Crystal	Space group	Case	Functional	Remark	Result
a-HfO2 with a surface OH coverage of 6.7 per nm²	-	reaction O-[C4H12NSi]* + Hf(MeCp)2Me2 → O-Hf(MeCp)2Me* + [C4H12NSi]Me (Hf(MeCp)2Me2 = dimethylbis(methylcyclopentadienyl)hafnium) at a full inhibitor layer of bis(dimethylamino)dimethylsilane (bound by SiMe2(NMe2)2 + H* → SiC4H12N* + C2H7N; 1.7 per nm²), lateral cell area: 1.19 nm²	r2SCAN+rVV10	not checked against measurements; crowded by its periodic images; from a constrained structure, not a true saddle; one patch of a glass that a learned potential made; other bonds change too	activation barrier (from the adsorbed state) 3.72 eV
dissociation of Ru(acac)3* into Ru(acac)2* and acac* on Ru(0001) with 5.0 preadsorbed H atoms per nm²	-	1.59 nm² cell, acac: acetylacetonate	optB88-vdW//rev-vdW-DF2	the same calculation in rev-vdW-DF2 missed its lab check on clean surfaces' barriers; the search may have missed a lower arrangement of the layer; any barrier to entering the layer is left out; DFT didn't follow the whole path	energy of the transition state relative to the gas-phase reactant -2.70 eV
N_O in amorphous Ga-Zn oxide (Ga:Zn = 1:5)	-	O site, originally CN = 3 with r(O–Ga) = 1.82, 1.84 Å and r(O–Zn) = 1.98 Å, EC − EF = 0, w.r.t. ½N2 and ½O2	r²SCAN	a learned potential made the glass; not checked against measurements, and a related check on crystals missed; one site in one model; the holes would rather be in the valence band	formation energy (charge +1) 6.79 eV
dissociative electron attachment to gas-phase NiOI yielding I⁻ and NiO	-	-	CCSD(T)//ωB97X-D3(BJ)	not checked against measurements	thermochemical threshold energy at 0 K -0.87 eV
OH-terminated α-cristobalite SiO2(101), 4.9 single SiOH/nm²	-	reaction O-MoCl4* + BH3 → O-MoHCl3* + BH2Cl (ligand swap with a co-reactant; following O-H* + MoCl5 → O-MoCl4* + HCl; the grafted Mo is bonded to one O of the surface), 1.63 nm² slab cell	HSE06-D3(BJ)//r2SCAN+rVV10 with a CCSD(T) cluster correction	not checked against measurements	activation barrier (from the adsorbed state) 0.52 eV; transition-state energy (relative to the separated reactants) -0.41 eV; reverse barrier (from the adsorbed products) 0.48 eV; overall barrier (largest rise from any state to a later one, desorption included) 0.74 eV
diamond cubic Si	Fd-3m	Os on Si's site, charge 0, atom: Si with 1 Os at 2.32 Å and 3 Si at 2.37 Å, 2.3 Å from the defect	r2SCAN ΔSCF	such values missed their lab check; one k-point can split like atoms by about 0.3 eV; the frozen core may make Si's shifts 10 to 20% too large	core-level Si 2p binding-energy shift (relative to the perfect crystal) -0.20 eV; initial-state part of the Si 2p shift (relative to the perfect crystal) -0.18 eV; final-state (screening) part of the Si 2p shift (relative to the perfect crystal) -0.02 eV
short-circuited SrRuO3/PbTiO3/SrRuO3 (001) capacitor with a tetragonal P4mm film and RuO2-terminated electrodes	-	film: 21 cation layers, termination: PbO, electrodes: SrRuO3 (cubic perovskite) strained to the film, model: abrupt single-domain	PBEsol on r2SCAN+rVV10 geometries	the same calculation in HSE06 missed its lab check; carriers spilled into the film in r2SCAN+rVV10, so barriers and fields reflect a pinned band edge, not the interface	electron barrier (interface that the polarization points away from) 1.05 eV; electron barrier (interface that the polarization points toward) -0.17 eV; hole barrier (interface that the polarization points away from) 0.60 eV; hole barrier (interface that the polarization points toward) 1.83 eV
the gas-phase abstraction Ru(EtCp)(dmpd) + H → Ru(cyclo[C(CHCH3)CHCHCHCH])(dmpd) + H2	-	dmpd: 2,4-dimethylpentadienyl	ωB97M-V//ωB97X-D3(BJ)	this method missed its lab check on transition metals' reaction enthalpies	reaction enthalpy at 298 K -52.1 kJ/mol; Gibbs energy of reaction at 100 °C and 1 bar -64.7 kJ/mol; Gibbs energy of reaction at 200 °C and 1 bar -68.1 kJ/mol; Gibbs energy of reaction at 300 °C and 1 bar -71.6 kJ/mol; Gibbs energy of reaction at 400 °C and 1 bar -75.1 kJ/mol
amorphous InGaZnO4 cooled from the melt at 270 K/ps	-	O atom (bonded to 1 In, 1 Ga and 1 Zn; 2.86 Å from the defect) at an O vacancy (charge 0; the missing O was bonded to 2 In, 1 Ga and 1 Zn; nearest metals Ga at 1.6 Å, In at 1.9 Å, Zn at 2.0 Å, In at 2.3 Å and In at 3.6 Å)	r²SCAN	not checked against measurements; a learned potential made the glass; with the core hole its sign may differ	initial-state O 1s binding-energy shift (relative to its element's mean in the defect-free film) -0.41 eV; initial-state O 1s binding-energy shift (relative to the same atom without the defect) -0.13 eV
bare Pnma-NiSi(010) (shortest cell edge along b)	-	surface Ni atom (bonded to 4 Si, and to C and Al of the adsorbate; 0.3 Å above the adsorbate-free surface's top heavy atom) beside intact adsorbed AlMe2Cl, adsorbate coverage of 0.89 per nm²	PBEsol ΔSCF on r2SCAN+rVV10 geometries	its lab check passed, but had no case like this; the thin slab distorts; the surface is metastable, as it has a lower form; at best metastable, as a reacted form is lower	core-level Ni 2p3/2 binding-energy shift (relative to the substrate's own line) -0.58 eV
(0001) surface of β-Si3N4 bearing 6.0 NH2 and 6.0 NH per square nanometer	-	band of the rock of CH3 bonded to C (the lower in wavenumber of 2 such; 2 modes per cell) at the reacting site after the step N-H* + Hf(MeCp)2Me(OMe) → N-Hf(MeCp)2(OMe)* + CH4, lateral cell size 1.5 nm²	GGA-PBEsol	not checked against measurements; the product may have lower forms; rough, from few k-points	infrared intensity (per cell, summed over both in-plane directions) 1.1 km/mol
Mo2N	I41/amd	Mn on N's site	RPBE on r2SCAN geometries	not checked against measurements; the host's order may not be its lowest; the perfect host can distort, which makes this less sure; the ideal crystal is unstable in this method	solution energy (against bulk Mn and N2) 3.73 eV
freestanding 1T-SnSe2 monolayer with one Sn vacancy	-	-	r2SCAN+rVV10 with spin–orbit coupling	the same atoms are lower as another defect; such values missed their lab check	transition level above valence band (0/-1) 1.38 eV; transition level below conduction band (0/-1) -0.30 eV; transition level relative to the vacuum level (0/-1) -4.92 eV
gaseous CoCl2(C2H4)	-	-	ωB97M-V//PBE0-D3(BJ)	-	energy of the broken-symmetry doublet relative to the quartet 71.7 kJ/mol
clean GaN (10-10) facet	-	reaction Mg (adatom) + Ga (top layer) → Mg (top layer) + Ga (adatom) (an adatom's exchange into the top layer), 1.32 nm² slab cell	transition-state theory on r2SCAN+rVV10	not checked against measurements	log10 of the rate constant of crossing the barrier in s⁻¹ (700 °C) 9.3; log10 of the rate constant of crossing the barrier in s⁻¹ (900 °C) 9.9; log10 of the rate constant of crossing the barrier in s⁻¹ (1100 °C) 10.3
the reaction SiCl3* → SiCl2* + Cl* on Si-terminated tetragonal MoSi2(112)	-	-	harmonic transition-state theory on optB88-vdW//rev-vdW-DF2	the same calculation in rev-vdW-DF2 missed its lab check on barriers	log10 of the forward rate constant in s⁻¹ (200 °C) 8.8; log10 of the forward rate constant in s⁻¹ (300 °C) 9.5; log10 of the forward rate constant in s⁻¹ (400 °C) 9.9; log10 of the backward rate constant in s⁻¹ (300 °C, per site at unit coverages) 7.1